Computed values

triclinic magnesium bismuth oxide MgBi4O8 (space group P-1, #2), +1% equibiaxial strain in (001) / GGA-PBEsol / strain energy: 1.529 meV per atom / average in-plane normal stress (+ tensile, − compressive): 1.588 GPa
monoclinic CuAgGeS2Te (space group Cm, #8), (010) in-plane biaxial strain of +3%, no out-of-plane cell relaxation / N12 / strain energy: 14.60 meV per atom / average in-plane normal stress (+ tensile, − compressive): 3.521 GPa
orthorhombic YPb2 intermetallic (space group Cmcm, #63), +1.5% equibiaxial strain in (100) / DFT-LDA / strain energy: 3.690 meV per atom / average in-plane normal stress (+ tensile, − compressive): 1.494 GPa
cubic cesium potassium copper fluoride Cs2KCuF6 (space group Fm-3m, #225), (111) in-plane biaxial strain of -2.4%, no out-of-plane cell relaxation / MACE-MPA-0 (machine-learned potential) / strain energy: 4.850 meV per atom / average in-plane normal stress (+ tensile, − compressive): -1.842 GPa
SrCaGe2Se4 (space group P2/m), -2.4% biaxial strain in the (001) plane / WC / strain energy: 8.026 meV per atom / average in-plane normal stress (+ tensile, − compressive): -2.188 GPa
tetragonal IrIn6 intermetallic (space group P4/mmm, #123), -3% equibiaxial strain in (001) / HSE06 hybrid DFT (remark: doubtful) / strain energy: 14.22 meV per atom
L12 Pt3Ni (space group Pm-3m), +4.5% shear strain between [110] and [001] / MEAM (force field) / strain energy: 7.750 meV per atom / shear stress: 3.923 GPa
B2 CoGa (space group Pm-3m, #221), +2% uniaxial deformation along [001], cell otherwise fixed / DFT-LDA / strain energy: 3.462 meV per atom / uniaxial stress σ (positive in tension): 4.649 GPa